Computed values

Ca₂VIr₃ (space group P6₃/mmc) by r²SCAN → net magnetic moment μ 0.00 μ_B/atom
Ca2Rh3Si5 (space group C2/c) by r²SCAN → V_zz(Ca) 1.04 ×10²¹ V/m², asymmetry parameter of the electric field gradient at Ca 0.50, Ca quadrupolar coupling magnitude 1.03 MHz, position of the highest-frequency peak in the calcium NQR spectrum 0.214 MHz
BaInSiH (space group P3m1) by r²SCAN → density of states effective mass for electrons 1.1 m_0, effective DOS N_c (T = 300 K) 2.8e+19 cm⁻³, energy separation to the next conduction band 1.29 eV, valence-band hole effective mass 0.34 m_0, DOS effective mass m*_DOS (holes) 0.62 m_0, N_v at room temperature 1.2e+19 cm⁻³
Cs₂InAs (space group Amm2) by r2SCAN+rVV10 → energy separation between the two highest valence bands 0.75 eV